Compound  Space group  Functional  Result
Ca3Pd3Ag  Cmcm  r²SCAN  resistivity times mean free path along worst axis 24.0 ×10⁻¹⁶ Ω m²
V2Ni6Rh  C2/m  r²SCAN  resistivity times mean free path along worst axis 16.0 ×10⁻¹⁶ Ω m²
BaCa2Ga2Al2  R-3m  r²SCAN  resistivity times mean free path along worst axis 39.7 ×10⁻¹⁶ Ω m²
Ni5Pt2  C2/m  r²SCAN  resistivity times mean free path along worst axis 8.35 ×10⁻¹⁶ Ω m²; spin polarisation of current 27 %
FeRuIr2  P4/mmm  r²SCAN  resistivity times mean free path along worst axis 21.1 ×10⁻¹⁶ Ω m²
Y6Ru5Pd  Immm  r²SCAN  resistivity times mean free path along worst axis 13.8 ×10⁻¹⁶ Ω m²
Cs3Ag2PuBr9  P-3m1  r2SCAN+U  resistivity times mean free path along worst axis 189 ×10⁻¹⁶ Ω m²; spin polarisation of current 97 %
V2Ni3Rh4  C2/m  r²SCAN  resistivity times mean free path along worst axis 12.6 ×10⁻¹⁶ Ω m²; spin polarisation of current -4 %
YNiCu  Pmma  r²SCAN  resistivity times mean free path along worst axis 17.0 ×10⁻¹⁶ Ω m²
Ti2RuB2  P4/mbm  r²SCAN  resistivity times mean free path along worst axis 46.8 ×10⁻¹⁶ Ω m²
AuIn2Ga  R3m  r²SCAN  resistivity times mean free path along worst axis 11.6 ×10⁻¹⁶ Ω m²
LiBi  P4/mmm  r²SCAN  resistivity times mean free path along worst axis 17.0 ×10⁻¹⁶ Ω m²
In2Ga  C2/m  r²SCAN  resistivity times mean free path along worst axis 8.59 ×10⁻¹⁶ Ω m²
Ni7Pd5  C2/m  r²SCAN  resistivity times mean free path along worst axis 14.5 ×10⁻¹⁶ Ω m²; spin polarisation of current 55 %
FePt3  C2/m  r²SCAN  resistivity times mean free path along worst axis 16.6 ×10⁻¹⁶ Ω m²
TiFe2Al5  I4/mmm  r²SCAN  resistivity times mean free path along worst axis 34.1 ×10⁻¹⁶ Ω m²; spin polarisation of current 48 %
V3PdAg  I4mm  r²SCAN  resistivity times mean free path along worst axis 28.4 ×10⁻¹⁶ Ω m²
Sc3PdSi3  C2/m  r²SCAN  resistivity times mean free path along worst axis 34.5 ×10⁻¹⁶ Ω m²
TaNbGe  Fmmm  r²SCAN  resistivity times mean free path along worst axis 19.6 ×10⁻¹⁶ Ω m²
LiRu2B2  P4/mbm  r²SCAN  resistivity times mean free path along worst axis 14.7 ×10⁻¹⁶ Ω m²
ScMn2B4  Immm  r²SCAN  resistivity times mean free path along worst axis 55.3 ×10⁻¹⁶ Ω m²
La2Mg4PdCu  Amm2  r²SCAN  resistivity times mean free path along worst axis 34.8 ×10⁻¹⁶ Ω m²
Lu2Cr2C3  C2/m  r²SCAN  resistivity times mean free path along worst axis 59.0 ×10⁻¹⁶ Ω m²
NiRu3P2  Pmc21  r²SCAN  resistivity times mean free path along worst axis 22.2 ×10⁻¹⁶ Ω m²
La3ZrZn4  P4/mmm  r²SCAN  resistivity times mean free path along worst axis 30.9 ×10⁻¹⁶ Ω m²
TlReCl6  R-3  r2SCAN+rVV10  resistivity times mean free path along worst axis 72.6 ×10⁻¹⁶ Ω m²; spin polarisation of current 100 %
La2Ni3Si6  Cmmm  r²SCAN  resistivity times mean free path along worst axis 69.6 ×10⁻¹⁶ Ω m²
Zr4Cu3P8  P-4m2  r²SCAN  resistivity times mean free path along worst axis 109 ×10⁻¹⁶ Ω m²
Y2ScRh3  P4/mmm  r²SCAN  resistivity times mean free path along worst axis 16.6 ×10⁻¹⁶ Ω m²
CuAuTe2  I-42d  r2SCAN+rVV10  resistivity times mean free path along worst axis 14.8 ×10⁻¹⁶ Ω m²
V3MoRu  C2/m  r²SCAN  resistivity times mean free path along worst axis 10.3 ×10⁻¹⁶ Ω m²
La4AsNSe2  P2/m  r2SCAN+rVV10  resistivity times mean free path along worst axis 30.4 ×10⁻¹⁶ Ω m²